DFT results

At the optB88-vdW//r2SCAN+rVV10 level, the reaction O-[C3H9Si]* + ZrCp(NMe2)3 → O-Zr(C5H5)(NMe2)2* + [C3H9Si]NMe2 (ZrCp(NMe2)3 = (cyclopentadienyl)tris(dimethylamido)zirconium) at a full inhibitor layer of (dimethylamino)trimethylsilane (bound by SiMe3(NMe2) + H* → SiC3H9* + C2H7N; 2.5 per nm²) on non-crystalline HfO<sub>2</sub> with 6.7 surface OH groups per square nanometer (1.19 nm² of surface per supercell) (remark: not checked against measurements; a higher saddle may lie on the way; from a constrained structure, not a true saddle; one patch of a glass that a learned potential made) shows a transition-state energy referenced to the reactants at infinite separation of 1.72 eV and an E<sub>TS</sub> − E<sub>IS</sub>, with the adsorbed state as initial state (IS) of 2.81 eV. At the transition-state theory on optB88-vdW//r2SCAN+rVV10 level, the reaction [C2H2N3]* + Ru(tmm)(CO)3 → [C2H2N3]Ru(tmm)(CO)2* + CO (Ru(tmm)(CO)3 = tricarbonyl(trimethylenemethane)ruthenium) at a full inhibitor layer of 1,2,4-triazole (bound by triazole → C2H2N3* + ½ H2; 5.4 per nm²) on bare copper(111) (lateral cell area 1.48 nm², under 10 Pa of gas) (remark: not checked against measurements; an unconfirmed saddle; with estimated vibrations) shows a log10(net TOF / s⁻¹) at 150 °C, without competing reactions of -8.1, a log10(net TOF / s⁻¹) at 250 °C, without competing reactions of -6.8 and a log10(net TOF / s⁻¹) at 350 °C, without competing reactions of -5.8. According to RPBE//r2SCAN+rVV10, the reaction HfCp(NMe2)3 → C11H22HfN3* + H* (by C-H scission, on the surface's metal atoms; HfCp(NMe2)3 = (cyclopentadienyl)tris(dimethylamido)hafnium) on Ru(0001)-(2×2)-O (0.25 ML, hcp sites) (1.01 nm² of surface per supercell) (remark: r2SCAN+rVV10 missed its lab check on barriers; crowded by its periodic images) has a transition-state energy referenced to the reactants at infinite separation of 1.95 eV. According to transition-state theory on rev-vdW-DF2//r2SCAN+rVV10, the reaction [C6H5O3P]H* + Ru(EtCp)2 → [C6H5O3P]Ru(EtCp)* + EtCpH (Ru(EtCp)2 = bis(ethylcyclopentadienyl)ruthenium) at a full inhibitor layer of phenylphosphonic acid (bound by PhPO3H2 → PC6H6O3* + ½ H2; 4.5 per nm²), less one molecule per cell, on clean TiN(100) (lateral cell area 1.78 nm², under 10 Pa of gas) (remark: not checked against measurements; a higher saddle may lie on the way; no saddle was found; the products lie above the transition state; with estimated vibrations) has a log10 γ (γ = reaction probability per collision) at 250 °C of -25.8. At the rev-vdW-DF2//r2SCAN+rVV10 level, H2 adsorbed on methylated amorphous SiO2 (a model of SiOCH), with 2.8 Si-CH3 and 1.4 OH per nm², carrying the product of Mo(CO)6 → Mo(CO)5* + CO (1.45 nm² cell) (remark: not checked against measurements; one patch of a glass that a learned potential made; the slab may have a lower form) shows an adsorption energy of the intact molecule, negative when bound of -0.10 eV. At the transition-state theory on rev-vdW-DF2//r2SCAN+rVV10 level, the reaction Ta(NMe2)5 → Ta(NMe2)4* + NMe2* (Ta(NMe2)5 = pentakis(dimethylamido)tantalum) at a full inhibitor layer of butanethiol (bound by BuSH → C4H9S* + ½ H2; 6.1 per nm²), less one molecule per cell, on bare tungsten(110) (lateral cell area 1.48 nm², under 10 Pa of gas) (remark: not checked against measurements; from a constrained structure, not a true saddle; the inhibitors move aside, over an unknown barrier; the reference layer relaxed to a lower form; with estimated vibrations) shows an Arrhenius E<sub>a</sub> of the reaction from the adsorbed state at 250 °C of 8.02 eV, a log10 of the surface reaction rate constant relative to the adsorbed state, k in s⁻¹, T = 250 °C of -67.7 and a log10 γ (γ = reaction probability per collision) at 250 °C of -82.8.